the dipolar dissociation (DD) channel e⁻ + C2F3Br → [CF2]⁻ + [CFBr]⁺ + e⁻ (gas phase) (parent molecule: bromotrifluoroethylene) was studied in CCSD(T)//ωB97X-D3(BJ) (remark: not checked against measurements), where its thermodynamic threshold energy at 0 K equals 13.23 eV.
As solute atom at an Rh lattice site, coherent TB on (111), in Rh (Fm-3m) was studied in RPBE on r2SCAN geometries (remark: not checked against measurements), where its segregation energy at the site closest to the fault plane (negative = bound) equals -0.067 eV.
Within r2SCAN+rVV10//rev-vdW-DF2, the dissociation of adsorbed NH2NH into adsorbed NHNH and H on Ir(211) (remark: the same calculation in rev-vdW-DF2 missed its lab check) is found to have a reaction barrier measured from the adsorbed reactant of 0.80 eV.
Dicarbonyl(methylcyclopentadienyl)(nitrosyl)molybdenum adsorbed on amorphous Al2O3 with 7.2 OH per nm² (1.11 nm² cell) was studied in r2SCAN+rVV10 (remark: one patch of a glass that a learned potential made; the slab has a lower form), where its d_min(O_molecule–Al_surface) equals 2.09 Å and its net charge of the adsorbed molecule by Bader charge analysis equals 0.00 e.
Within RPBE, the Al adatom on Al/La-terminated C15 Al2La(111) (most stable rearrangement of the surface atoms found with 1×1 periodicity) (remark: the same calculation in r2SCAN missed its lab check on pure metals' adatoms) is found to have an energy barrier to migration of 1.07 eV and a diffusion activation energy Q = E_f + Em, stoichiometric crystal at 300 °C of 1.48 eV.
Within rev-vdW-DF2, substitutional C on the Ni site 0.7 Å below the Ni-terminated δ-Ni2Si(100) surface (b < a < c setting, C relaxes off-site) (remark: this method missed its lab check on pure metals) is found to have an energy of segregation from the corresponding site 3.8 Å deep to this site (negative if favorable) of -0.26 eV.
Within rev-vdW-DF2, the reaction CH2CHC* → CHCHC* + H* on Si-terminated tetragonal MoSi2(112) (remark: not checked against measurements) is found to have a ΔEr (each adsorbed species calculated separately) of 0.13 eV.
Within HSE06 ΔSCF on r2SCAN geometries, a nearest-neighbor Vac_O–In_Ga pair in β-Ga2O3 (C2/m) (charge 0, on the O site with 3 Ga at 1.84 to 1.94 Å and the Ga site with 4 O at 1.84 to 1.87 Å, atom: In with 3 O at 2.06 to 2.12 Å and 1 Ga at 2.56 Å, part of the defect) (remark: such values missed their lab check, which had only other elements) is found to have an In 3d core-level binding energy shift relative to substitutional In on the Ga site in charge state 0 of -0.01 eV.
Within PBE0-D3(BJ)//ωB97X-D3(BJ), the loss of H⁻ from IrH(PF3)4 on gas-phase electron attachment to leave neutral Ir(PF3)4 (remark: not checked against measurements) is found to have a thermodynamic threshold energy at 0 K of 2.89 eV.
Within a collision-limit estimate on r2SCAN-D4//PBE0-D3(BJ), the gas-phase reaction RhI2 → RhI + I (remark: not checked against measurements; a ground state's spin is unsure; spin-orbit coupling is treated only roughly; the program warned about an electronic state) is found to have a log10(k∞,max/s⁻¹) at 200 °C of -8.9, a log10(k∞,max/s⁻¹) at 300 °C of -4.5 and a log10(k∞,max/s⁻¹) at 400 °C of -1.4.
An O atom (bonded to 1 Ga and 2 Zn at 1.79 to 1.95 Å) in non-crystalline In–Ga–Zn oxide with [In]:[Ga]:[Zn] = 1:3:6 (quenched sample no. 1, free of defects) was studied in HSE06 on r2SCAN geometries (remark: such values missed their lab check; a learned potential made the glass), where its oxygen-17 quadrupolar coupling C_Q equals 5.53 MHz.
Within r2SCAN+rVV10, a surface O atom (bonded to Si, and to Si of the adsorbate; 0.3 Å below the adsorbate-free surface's top heavy atom; one of 2 alike) beside the adsorbed product of the step O-H* + O-Si(OEt)3* → (O)2Si(OEt)2* + EtOH (earlier: Si(OEt)4 binds at O-H and loses OEt as EtOH) on amorphous SiO2 with 4.1 OH per nm² (coverage 0.69 per nm²) (remark: one small patch, and a learned potential made the glass; the surface is metastable, as it has a lower form; the product may have lower forms) is found to have an internuclear distance of the oxygen-silicon bond of 1.62 Å and a surface–adsorbate O–Si bond length of 1.63 Å.